compound & symmetry & functional & remark & enthalpy of formation [eV atom⁻¹] \\
\hline
CsSbF$_{4}$ & C2 & PET-MAD-S 1.6 (machine-learned potential) & - & -2.72 \\
Mn$_{2}$Fe$_{3}$In$_{3}$ & Pmmm & MACE-MPA-0 (machine-learned potential) & - & 0.21 \\
SrTiNiAs$_{2}$ & F222 & DFT (r2SCAN) & - & -0.95 \\
CoCu$_{4}$Al$_{7}$ & Cmm2 & DFT (PBEsol) & - & -0.13 \\
LaCdIn$_{5}$ & P4/mmm & rev-vdW-DF2 & doubtful: it includes the strain energy of another functional's geometry & -0.24 \\
ScPd$_{8}$ & I4/mmm & SCAN & doubtful: it includes the strain energy of another functional's geometry & -0.43 \\
LiNbS$_{3}$ & Amm2 & DFT (PBEsol) & - & -0.81 \\
ZrPdSb & Pnma & DFT (r2SCAN) & - & -0.81 \\
Cd$_{4}$AgAl$_{3}$ & P4/mmm & vdW-DF3-opt1 & - & 0.09 \\
La$_{2}$Mn$_{4}$RhB$_{4}$ & Fmmm & MACE-MPA-0 (machine-learned potential) & doubtful: it relaxed to a cell whose proportions differ from the given one's by over 8% & -0.33 \\
Nb$_{2}$FeIr & P4/mmm & MACE-MPA-0 (machine-learned potential) & - & -0.18 \\
Hg$_{3}$ZnS$_{2}$Se$_{2}$ & Cmm2 & PET-OMat-S+D3(BJ) (machine-learned potential) & - & -0.31 \\
Ni3AuSe & Pm-3m & SOGGA & - & 0.42 \\
Na6CdSn2 & C2/m & MACE-MPA-0 (machine-learned potential) & - & -0.18 \\
RhCo$_{3}$N & Pm$\bar{3}$m & DFT (r2SCAN) & - & 0.02 \\
Sc$_{2}$SbBi & R$\bar{3}$m & SOGGA & - & -0.84 \\
BaPdGa6 & P4/mmm & DFT (LDA) & doubtful: it includes the strain energy of another functional's geometry & -0.51 \\
Ni$_{2}$AgSn & F$\bar{4}$3m & DFT (PBEsol) & - & 0.07 \\
C7H4BrNO & P21 & r2SCAN+D3(BJ)-ATM & - & -0.02 \\
Ta$_{5}$Ru & C2/m & WC & doubtful: it includes the strain energy of another functional's geometry & -0.20 \\
Pb$_{2}$Ge$_{3}$Se$_{5}$ & R$\bar{3}$m & DFT (r2SCAN) & - & -0.33 \\
MnPt$_{2}$Ni$_{4}$ & C2/m & PET-OMat-S (machine-learned potential) & - & -0.10 \\
ScInS2 & R-3m & RPA@r2SCAN & - & -1.58 \\
ZnPbTi4N2 & P-6m2 & r2SCAN+rVV10 & - & -1.11 \\